{"compound": "interstitial Cu inside the layer in free-standing monolayer 2H-MoTe2", "method": "DFT-HSE06", "remark": "such sites, shapes and spins missed their lab check", "total magnetic moment (spin only) in charge state +1 [Bohr magnetons]": 0.0, "d(Cu–Mo) to the nearest neighbour at q = +1 [Å]": 2.43, "net atomic charge of Cu from Bader analysis, charge state +1 [e]": -0.20, "total magnetic moment (spin only) in charge state 0 [Bohr magnetons]": 1, "d(Cu–Te) to the nearest neighbour at q = 0 [Å]": 2.44, "net atomic charge of Cu from Bader analysis, charge state 0 [e]": -0.14}
{"compound": "V_O with added F near the a-SiO2/a-InGaZnO4 interface", "system": "1.6 Å into the amorphous SiO2 from interface 1", "method": "DFT-HSE06", "remark": "one site in one model", "total spin magnetic moment (q = +1) [Bohr magnetons]": 0.00, "nearest-neighbour distance of the F atom (F–Si), q = +1 [Å]": 1.582, "IAO atomic charge of F for the defect in charge state +1 [e]": -0.53}
{"compound": "an O vacancy near the interface of amorphous Al2O3 on bixbyite In2O3(001)", "system": "2.4 Å into the bixbyite In2O3 from interface 1, at a site bonded to 4 In", "method": "DFT-HSE06", "remark": "one site in one model", "total spin magnetic moment (q = 0) [Bohr magnetons]": 0.00, "shortest In-In distance across the vacancy in charge state 0 [Å]": 3.19}
{"compound": "SiO2 on Si(110), model 2", "system": "Si dangling bond (backed by three Si, a centre of the Pb family) near the interface, 2.2 Å into the Si from interface 2", "method": "DFT-HSE06", "remark": "one site in one model", "total spin magnetic moment (q = +1) [Bohr magnetons]": 0.00, "length of the shortest bond formed by the Si atom, with Si, in the +1 charge state [Å]": 2.224, "IAO atomic charge of Si for the defect in charge state +1 [e]": 0.23}
{"compound": "O vacancy with 2 neighboring O replaced by 2 N, near the a-Al2O3/a-InGaZnO4 interface", "system": "5.1 Å into the amorphous Al2O3 from interface 1", "method": "DFT-HSE06", "remark": "one site in one model; the defect moves or rebonds away from this site", "total spin magnetic moment (q = 0) [Bohr magnetons]": 0.00}
{"compound": "V_O with added H near the a-Al2O3/a-SiO2 interface", "system": "1.2 Å into the amorphous Al2O3 from interface 1", "method": "DFT-HSE06", "remark": "one site in one model; the passivant doesn't stay bonded at the defect", "total spin magnetic moment (q = +3) [Bohr magnetons]": 0.00, "nearest-neighbour distance of the H atom (H–O), q = +3 [Å]": 1.047, "IAO atomic charge of H for the defect in charge state +3 [e]": 0.38}
{"compound": "one Ne atom on defective freestanding ML 1H-WS2 (single S vacancy in the top plane)", "system": "at the transition state for passing through", "method": "RPBE-D3(0) on r²SCAN+rVV10 geometries", "net spin magnetic moment μs [Bohr magnetons]": 0.00}
{"compound": "hydrogen interstitial near the heterointerface of an amorphous HfO2 film on amorphous Al2O3", "system": "1.9 Å into the amorphous Al2O3 from interface 2, bonded to 1 O at charge +1, bonded to 2 Hf at charge -1", "method": "DFT-HSE06", "remark": "one site in one model", "total spin magnetic moment (q = +1) [Bohr magnetons]": 0.00, "nearest-neighbour distance of the H atom (H–O), q = +1 [Å]": 0.965, "IAO atomic charge of H for the defect in charge state +1 [e]": 0.40}
{"compound": "an O vacancy near the interface of HfO2/SiO2 on Si(110)", "system": "1.5 Å into the amorphous HfO2 from interface 2, the first interface of SiO2 with HfO2, at a site bonded to 3 Hf", "method": "DFT-HSE06", "remark": "one site in one model", "total spin magnetic moment (q = 0) [Bohr magnetons]": 0.00, "shortest Hf-Hf distance across the vacancy in charge state 0 [Å]": 3.07}
{"compound": "an N vacancy near the interface of Si3N4 on the polar faces of Al0.25Ga0.75N", "system": "0.8 Å into the Al0.25Ga0.75N from interface 2, the N face, (000-1), of Al0.25Ga0.75N against Si3N4, at a site bonded to 3 Ga + 1 Si", "method": "DFT-HSE06", "remark": "one site in one model", "total spin magnetic moment (q = 0) [Bohr magnetons]": 1, "minimum Si-Ga distance across the vacancy (q = 0) [Å]": 2.62, "largest atomic Hirshfeld spin population, on Ga, charge state 0 [Bohr magnetons]": 0.20}
{"compound": "V_O+NH near the interface of amorphous HfO2 on amorphous InGaZn4O7", "system": "0.2 Å into the amorphous HfO2 from interface 1", "method": "DFT-HSE06", "remark": "one site in one model; the passivant doesn't stay bonded at the defect", "total spin magnetic moment (q = +3) [Bohr magnetons]": 1, "largest atomic Hirshfeld spin population, on N, charge state +3 [Bohr magnetons]": 0.57}
{"compound": "one C atom on free-standing monolayer h-BN with a divacancy", "system": "at the transition state for passing through", "method": "rev-vdW-DF2 on r²SCAN+rVV10 geometries", "remark": "the top is a crossing of two spin states, not a saddle", "net spin magnetic moment μs [Bohr magnetons]": 2}
{"compound": "interstitial H near the interface of HfO2/SiO2 on Si0.75Ge0.25(001) strained to Si", "system": "0.6 Å into the amorphous SiO2 from interface 4, the lower (001) face of Si0.75Ge0.25 against SiO2, bonded to 2 Si at charge +1, bonded to 1 Si at charge -1", "method": "DFT-HSE06", "remark": "one site in one model", "total spin magnetic moment (q = 0) [Bohr magnetons]": 1, "nearest-neighbour distance of the H atom (H–Si), q = 0 [Å]": 1.481, "IAO atomic charge of H for the defect in charge state 0 [e]": -0.12, "largest atomic Hirshfeld spin population, on Ge, charge state 0 [Bohr magnetons]": 0.44}
{"compound": "V_O near the interface of SiO2 and Si3N4, with SiO2 on top", "system": "0.2 Å into the amorphous Si3N4 from interface 1, at a site bonded to 2 Si", "method": "DFT-HSE06", "remark": "one site in one model; the defect moves or rebonds away from this site", "total spin magnetic moment (q = +2) [Bohr magnetons]": 0.00, "shortest Si-Si distance across the vacancy in charge state +2 [Å]": 5.16}
{"compound": "In_i in a-Si:H ([H] = 10 at.%)", "system": "charge +1, mean over cells", "method": "DFT-r2SCAN", "remark": "a learned potential made the glass", "M_tot (initial state of migration) [Bohr magnetons]": 0, "NN distance of In (initial state, IS, of the migration path) [Å]": 2.71, "strain energy of the glass in the initial state of migration [eV]": 1.46}
{"compound": "one F atom on free-standing monolayer h-BN with a four-atom hole (one N and its three neighbours) whose 6 rim atoms are replaced by O", "system": "where it lands", "method": "rev-vdW-DF2 on r²SCAN+rVV10 geometries", "net spin magnetic moment μs [Bohr magnetons]": 1}
{"compound": "arsenic atom replacing selenium in a free-standing InSe monolayer", "method": "DFT-HSE06", "remark": "such sites, shapes and spins missed their lab check", "total magnetic moment (spin only) in charge state -1 [Bohr magnetons]": 0.0, "d(As–In) to the nearest neighbour at q = -1 [Å]": 2.61, "net atomic charge of As from Bader analysis, charge state -1 [e]": -0.65}
{"compound": "C dangling bond (backed by three Si, a C adatom over a second-layer C) near the interface of nitrided SiO2 on the polar faces of 4H-SiC", "system": "0.4 Å into the amorphous SiO2 from interface 1, the Si face, (0001), of 4H-SiC against nitrided SiO2", "method": "DFT-HSE06", "remark": "one site in one model", "total spin magnetic moment (q = 0) [Bohr magnetons]": 1, "nearest-neighbour distance of the C atom (C–Si), q = 0 [Å]": 1.979, "IAO atomic charge of C for the defect in charge state 0 [e]": -0.70, "largest atomic Hirshfeld spin population, on C, charge state 0 [Bohr magnetons]": 0.69}
{"compound": "Pt-site Co in free-standing 1T-PtS2 single layer", "method": "DFT-HSE06", "remark": "such sites, shapes and spins missed their lab check", "total magnetic moment (spin only) in charge state +1 [Bohr magnetons]": 2, "d(Co–S) to the nearest neighbour at q = +1 [Å]": 2.28, "net atomic charge of Co from Bader analysis, charge state +1 [e]": 0.87, "total magnetic moment (spin only) in charge state 0 [Bohr magnetons]": 1, "d(Co–S) to the nearest neighbour at q = 0 [Å]": 2.31, "net atomic charge of Co from Bader analysis, charge state 0 [e]": 0.94}
{"compound": "vacant Zr site in free-standing monolayer 1T-ZrSe2", "method": "DFT-HSE06", "remark": "such sites, shapes and spins missed their lab check", "total magnetic moment (spin only) in charge state +2 [Bohr magnetons]": 0.0, "total magnetic moment (spin only) in charge state +1 [Bohr magnetons]": 1, "total magnetic moment (spin only) in charge state 0 [Bohr magnetons]": 0.0, "total magnetic moment (spin only) in charge state -1 [Bohr magnetons]": 1, "total magnetic moment (spin only) in charge state -2 [Bohr magnetons]": 0.0}
{"compound": "near-interfacial germanium vacancy in a SiO2/Si0.75Ge0.25 heterostructure ((001) orientation, Si0.75Ge0.25 strained to match Si)", "system": "7.7 Å into the Si0.75Ge0.25 from interface 1, at a site bonded to 1 Ge + 3 Si", "method": "DFT-HSE06", "remark": "one site in one model", "total spin magnetic moment (q = 0) [Bohr magnetons]": 0.00, "minimum Si-Ge distance across the vacancy (q = 0) [Å]": 2.86}
{"compound": "an O vacancy near the interface of Hf0.5Zr0.5O2/SiO2 on Si(001)", "system": "0.8 Å into the amorphous SiO2 from interface 3, the second interface of SiO2 with Hf0.5Zr0.5O2, at a site bonded to 1 Hf + 1 Si + 1 Zr", "method": "DFT-HSE06", "remark": "one site in one model", "total spin magnetic moment (q = +1) [Bohr magnetons]": 1, "minimum Hf-Zr distance across the vacancy (q = +1) [Å]": 3.20, "largest atomic Hirshfeld spin population, on Hf, charge state +1 [Bohr magnetons]": 0.42}
{"compound": "an N vacancy near the interface of SiO2 on the polar faces of GaN", "system": "5.9 Å into the GaN from interface 2, the N face, (000-1), of GaN against SiO2, at a site bonded to 4 Ga", "method": "DFT-HSE06", "remark": "one site in one model", "total spin magnetic moment (q = +3) [Bohr magnetons]": 0.00, "shortest Ga-Ga distance across the vacancy in charge state +3 [Å]": 3.84}
{"compound": "V_O+NH near the interface of amorphous HfO2 on amorphous In2O3", "system": "0.6 Å into the amorphous In2O3 from interface 1", "method": "DFT-HSE06", "remark": "one site in one model", "total spin magnetic moment (q = +2) [Bohr magnetons]": 0.00}
{"compound": "an O vacancy with added F near the interface of amorphous HfO2 on amorphous InGaZnO4", "system": "1.0 Å into the amorphous InGaZnO4 from interface 1", "method": "DFT-HSE06", "remark": "one site in one model", "total spin magnetic moment (q = -1) [Bohr magnetons]": 0.00, "nearest-neighbour distance of the F atom (F–Hf), q = -1 [Å]": 2.027, "IAO atomic charge of F for the defect in charge state -1 [e]": -0.56}
{"compound": "Ga dangling bond (backed by three N) with Si in place of the Ga near the interface of Al2SiO5 on GaN(0001)", "system": "0.8 Å into the GaN from interface 1, the Ga face, (0001), of GaN against Al2SiO5", "method": "DFT-HSE06", "remark": "one site in one model", "total spin magnetic moment (q = +2) [Bohr magnetons]": 0.00, "nearest-neighbour distance of the Si atom (Si–N), q = +2 [Å]": 1.699, "IAO atomic charge of Si for the defect in charge state +2 [e]": 1.49}
{"compound": "O vacancy near the (0001)-oriented 4H-SiC/Al2O3 interface", "system": "2.2 Å into the amorphous Al2O3 from interface 2, the C face, (000-1), of 4H-SiC against Al2O3, at a site bonded to 3 Al", "method": "DFT-HSE06", "remark": "one site in one model", "total spin magnetic moment (q = 0) [Bohr magnetons]": 0.00, "shortest Al-Al distance across the vacancy in charge state 0 [Å]": 2.71}
{"compound": "N vacancy in the interfacial region of the h-BN/ML-MoS2 stack", "system": "1.8 Å into the h-BN from interface 1, at a site bonded to 3 B", "method": "HSE06+D3(BJ)", "remark": "one site in one model", "total spin magnetic moment (q = +1) [Bohr magnetons]": 0.00, "shortest B-B distance across the vacancy in charge state +1 [Å]": 2.46}
{"compound": "one chlorine atom on defect-free free-standing hexagonal bilayer SiO2", "system": "at the transition state for passing through", "method": "rev-vdW-DF2 on r²SCAN+rVV10 geometries", "net spin magnetic moment μs [Bohr magnetons]": 1}
{"compound": "Si dangling bond (backed by two N and one O) with added OH near the interface of Si4O5N2 on Si(001)", "system": "4.1 Å into the amorphous Si4O5N2 from interface 1", "method": "DFT-HSE06", "remark": "one site in one model", "total spin magnetic moment (q = 0) [Bohr magnetons]": 0.00}
{"compound": "interstitial H near the interface of amorphous Al2O3 on amorphous In3GaZn2O8", "system": "0.5 Å into the amorphous Al2O3 from interface 2, bonded to 1 O at charge +1, bonded to 1 In + 1 Zn at charge -1", "method": "DFT-HSE06", "remark": "one site in one model; its depth differs with its charge", "total spin magnetic moment (q = +1) [Bohr magnetons]": 0.00, "nearest-neighbour distance of the H atom (H–O), q = +1 [Å]": 0.989, "IAO atomic charge of H for the defect in charge state +1 [e]": 0.36}
{"compound": "substitutional defect As_S in an unsupported 2H-MoS2 sheet one monolayer thick", "method": "DFT-HSE06", "remark": "the spin is unsure; such sites, shapes and spins missed their lab check", "total magnetic moment (spin only) in charge state +1 [Bohr magnetons]": 2}